DFT results

r2SCAN predicts that Al₂Ba₃Ge₂ (Immm) has a λ of 0.35, a partial λ of the lowest three phonon branches relative to λ_tot of 14 %, a Tc of 0.00 K, a superconducting critical temperature Tc (anisotropic calculation) of 0.00 K, a γ (with electron-phonon mass enhancement) of 8.9 mJ/(K² mol of formula units) and an electronic density of states N(EF) for both spin directions of 0.40 per eV per atom.

r2SCAN predicts that calcium pyrotantalate (Ca₂Ta₂O₇) (Fd3̄m) has a temperature coefficient of the valence band edge at 300 K (fixed lattice) of 0.39 meV/K, a fixed-lattice zero-point renormalisation of the valence band edge of 290 meV and a phonon-induced shift of the valence band top at T = 300 K in a fixed cell of 347 meV.

r2SCAN gives strontium hexafluorozirconate (SrZrF₆) (Cmme) a dω/dP of the highest-frequency phonon of 6.0 cm-1/GPa, a −∂ln ν/∂ln V for the topmost phonon mode of 0.91, a minimum of −∂ln ωi/∂ln V over modes with ωi ≥ 50 cm-1 of -7.4 and a B0 of 87 GPa.

r2SCAN+rVV10 and r2SCAN gives ordered Mg₀.₅Cd₀.₅Se₀.₅S₀.₅ (P3m1) an electron Fröhlich coupling constant of 0.679, an electron polaron binding energy of 25 meV, a m*_pol (electron) of 0.22 m0, a dimensionless Fröhlich hole–phonon coupling constant of 1.68, a h⁺ polaron binding energy of 63 meV and a hole polaron effective mass of 2.0 m0.

r2SCAN predicts that GaGeLiO₄ (R3̄) (at T = 300 K) has a frequency below which phonons contribute 50% of κL of 49 1/cm and a frequency below which phonons contribute 90% of κL of 132 1/cm.

r2SCAN + SOC predicts that p-type conduction in Ba₂O₃Sr (Immm) has a thermoelectric power (TEP) at 300 K with doping of 1e+18 per cubic centimetre of 690 μV/K, a thermoelectric power (TEP) at 300 K with doping of 1e+19 per cubic centimetre of 492 μV/K, a thermoelectric power (TEP) at 300 K with doping of 1e+20 per cubic centimetre of 299 μV/K and a thermoelectric power (TEP) at 300 K with doping of 1e+21 per cubic centimetre of 119 μV/K.

r2SCAN predicts that GePtSe (Pca2₁) has a square root of the a-axis mean-square displacement of Se at 298 K of 0.063 Å, an rms displacement of Se along the b axis at 298 K of 0.064 Å and a Se c-axis RMS displacement at 298 K of 0.064 Å.

r2SCAN+rVV10 predicts that Ag₃Cl₈Re (C222) has a Re local moment of 1.64 μ_B.